Calculated properties

## BaSnTe (P-6m2)
LDA (VWN) results
density of states within about 0.2 eV of the Fermi level: 0.624 states/eV per atom
mean Fermi velocity: 5.051 10⁵ m/s
Drude plasma energy (mean over directions): 3.852 eV
Drude plasma energy (in the basal plane): 3.796 eV
Drude plasma energy (along c): 3.962 eV
resistivity times mean free path, ρλ (mean over directions): 20.13 10⁻¹⁶ Ω m²

## HfNi$_{2}$Zr$_{3}$ (No. 99)
HSE06 results
density of states within about 0.2 eV of the Fermi level: 0.613 states/eV per atom